Simulation summary

YRh2 (Fd-3m), neutral Rh vacancy, 24-atom cell by DFT-PBEsol → density of states within about 0.4 eV of the Fermi energy 0.739 states/eV per atom
Pd6Ge2Si (P-6), substitutional gallium impurity at the germanium site (Ga_Ge) (3-fold site), 25% Ga by DFT-PBEsol → density of states within about 0.4 eV of the Fermi energy 0.270 states/eV per atom
Hf2Ta3C5 (Immm), neutral tantalum-on-hafnium antisite defect (Ta_Hf), 30-atom cell by r2SCAN+SOC → density of states within about 0.4 eV of the Fermi energy 0.264 states/eV per atom
ScV4N5 (P4/mmm), neutral vanadium vacancy (Vac_V), 30-atom cell by DFT (LDA) → density of states within about 0.4 eV of the Fermi energy 0.558 states/eV per atom, net spin magnetic moment per cell 0.005 μB, maximum atom-resolved spin moment 0.002 μB
Ti8C3N (C222) by AM05 → density of states within about 0.4 eV of the Fermi energy 0.657 states/eV per atom
ordered PtGe0.5Si0.5 (Pmma), neutral silicon vacancy (V_Si), 32-atom cell by DFT-PBEsol → density of states within about 0.4 eV of the Fermi energy 0.198 states/eV per atom
Mn2AgAl (P4/mmm) by DFT (LDA) (remark: not the ground state) → density of states within about 0.4 eV of the Fermi energy 0.911 states/eV per atom, spin polarization ratio near the Fermi energy -18.69 %, shear modulus (VRH average) 72.14 GPa, Young's modulus (Voigt–Reuss–Hill average) 183.4 GPa, C11 247.8 GPa, C12 33.36 GPa
Cu3HfSb2 (P4mm) by DFT-PBE → density of states within about 0.4 eV of the Fermi energy 0.378 states/eV per atom
Pt3Se4Te2 (P3m1), substitutional bismuth impurity at the platinum site (Bi_Pt) (site 2 of 3), 1 in 12 by PBE+D3(BJ) → density of states within about 0.4 eV of the Fermi energy 0.327 states/eV per atom
B5N3As2 (R3m), neutral nitrogen vacancy (V_N) (site 3 of 3), 40-atom cell by GFN1-xTB (tight binding) → density of states within about 0.4 eV of the Fermi energy 0.058 states/eV per atom
BaAl4 (I4/mmm), Si substituting for Al (4-fold site), 2.08% Si by DFT-PBEsol → density of states within about 0.4 eV of the Fermi energy 0.286 states/eV per atom
ordered Ge2.5Si1.5C (Cm), substitutional antimony impurity at the germanium site (Sb_Ge) (site 1 of 5), 20% Sb by SCAN → density of states within about 0.4 eV of the Fermi energy 0.174 states/eV per atom
HfZrTaSe6, sheet by DFT-PBEsol → density of states within about 0.4 eV of the Fermi energy 0.326 states/eV per atom
Cu7AuAg4Sn4 (P-43m) by r2SCAN+rVV10 → density of states within about 0.4 eV of the Fermi energy 0.215 states/eV per atom
Hf4Zr2C3N3 (Cm) by DFT-r2SCAN → density of states within about 0.4 eV of the Fermi energy 0.217 states/eV per atom
TaNbS2Te2 (P-6m2), substitutional bromine impurity at the tellurium site (Br_Te), 12.5% Br by r2SCAN+D3(BJ)-ATM → density of states within about 0.4 eV of the Fermi energy 0.597 states/eV per atom
VSe2, Sb substituting for V in a sheet, under +1.6% of biaxial strain in its plane, 1 in 12 by DFT-r2SCAN (remark: not the ground state) → density of states within about 0.4 eV of the Fermi energy 0.369 states/eV per atom, spin polarization ratio near the Fermi energy 40.79 %, net spin magnetic moment per cell 13.69 μB, maximum atom-resolved spin moment 1.304 μB
Ti2NbAlC2 (P3m1) by DFT-PBE → density of states within about 0.4 eV of the Fermi energy 0.337 states/eV per atom
CaAl2Si2 (P-3m1), substitutional gallium impurity at the aluminum site (Ga_Al), 8.33% Ga by DFT-PBEsol → density of states within about 0.4 eV of the Fermi energy 0.154 states/eV per atom
HfTi4S5Se5 (P3m1) by DFT (LDA) (remark: doubtful) → density of states within about 0.4 eV of the Fermi energy 0.288 states/eV per atom
Ti2TaNbCo12 (I4/mmm) by DFT-PBE → density of states within about 0.4 eV of the Fermi energy 1.145 states/eV per atom
Zr3TaSe8 (P2/m) by optB86b-vdW → density of states within about 0.4 eV of the Fermi energy 0.300 states/eV per atom
vanadium(III) oxybromide, 2D sheet by DFT-PBE → density of states within about 0.4 eV of the Fermi energy 0.759 states/eV per atom, spin polarization ratio near the Fermi energy 99.94 %, maximum atom-resolved spin moment 1.520 μB
Mn2Co21B6 (Fm-3m), neutral Mn-on-Co antisite (14-fold site), 29-atom cell by DFT-PBEsol → density of states within about 0.4 eV of the Fermi energy 1.146 states/eV per atom, spin polarization ratio near the Fermi energy -23.86 %, net spin magnetic moment per cell 28.01 μB, maximum atom-resolved spin moment 2.336 μB
ordered Ta0.75Nb0.25S2 (Cm), neutral sulfur vacancy (V_S) (site 2 of 4), 24-atom cell by PBE+D3(BJ) (remark: doubtful) → density of states within about 0.4 eV of the Fermi energy 0.501 states/eV per atom
TaSiAs (P4/nmm), neutral B interstitial, under +1% of biaxial strain in the (001) plane, 24-atom cell by DFT-PBEsol → density of states within about 0.4 eV of the Fermi energy 0.247 states/eV per atom
WSnSe4 (P-6m2), substitutional antimony impurity at the selenium site (Sb_Se) (next to 3 W), 25% Sb by DFT (LDA) (remark: doubtful: the average over energy may be far from the value at the Fermi level itself, and can even change the other way) → density of states within about 0.4 eV of the Fermi energy 0.388 states/eV per atom
PtCu2Al6 (P-3m1), substitutional silicon impurity at the aluminum site (Si_Al) (next to 1 Cu and 3 Pt), 4.17% Si by DFT-PBEsol → density of states within about 0.4 eV of the Fermi energy 0.303 states/eV per atom
NbWS4 (P-6m2), substitutional phosphorus impurity at the sulfur site (P_S) (next to 3 W), 1 in 16 by DFT-r2SCAN (remark: doubtful) → density of states within about 0.4 eV of the Fermi energy 0.452 states/eV per atom
Ge7C (P-3m1) by DFT-PBEsol → density of states within about 0.4 eV of the Fermi energy 0.127 states/eV per atom
cubic Laves phase CaPd2, substitutional hafnium impurity at the calcium site (Hf_Ca), 25% Hf by DFT-PBEsol → density of states within about 0.4 eV of the Fermi energy 0.516 states/eV per atom
ordered Hf0.5Zr0.5N (P4/mmm), substitutional oxygen impurity at the nitrogen site (O_N) (next to 4 Hf and 2 Zr), 1 in 16 by DFT-PBEsol → density of states within about 0.4 eV of the Fermi energy 0.301 states/eV per atom